Simulation summary

Q: What does DFT (PBEsol) give for a (0001)-oriented surface of Pd3Zn2Al2 (space group No. 166) (slab thickness = 6.8 Å)?
A: The density of states within about 0.2 eV of the Fermi energy is 0.464 states/eV per atom.

Q: What does DFT (r2SCAN) give for HfTiNb2Co2Si4 (space group Cm)?
A: The average distance from Hf to its 16 nearest neighbors is 2.930 Å and the average distance from Ti to its 16 nearest neighbors is 2.905 Å.

Task: estimate the SCAN+rVV10 result for the neutral point defect Ni_Sn in Sc5Ni2Sn (space group No. 69) (32-atom supercell, referenced to the pure elements) (remark: doubtful: it includes the strain energy of another functional's geometry).
Answer: formation enthalpy 1.5 eV

Task: estimate the hybrid DFT (HSE06) result for Ba8Pt3Pd2 (space group No. 12).
Answer: computed bandgap energy 0.0 eV

Task: estimate the DFT (r2SCAN) result for the point defect Sr_Y (next to 12 Y) in CaY3 (space group No. 187) (on 1 of 27 sublattice sites).
Answer: density of states within about 0.4 eV of the Fermi energy 1.630 states/eV per atom

Q: What does PET-OMat-S (machine-learned potential) give for CsTl2NbSe4 (space group No. 121)?
A: The cell volume per atom is 36 Å3/atom.

Task: estimate the SevenNet-0 (machine-learned potential) result for HfNbInC (space group No. 164).
Answer: bulk modulus B_0 134 GPa

Task: estimate the r²SCAN+D3(BJ) result for the point defect Hf_Ti in a sheet of TiS2I2 (on 1 of 8 sublattice sites).
Answer: E_vac − E_VBM 6.1 eV